Calculated properties

formula & symmetry & theory & total magnetic moment per atom [μB/atom] \\
\hline
FeLi$_2$IO$_6$ & R$\bar{3}$, #148 & r2SCANh & 0.0 \\
Ga$_3$Sc$_2$Lu$_3$O$_{12}$ & Ia$\bar{3}$d, #230 & r²SCAN & 0.0 \\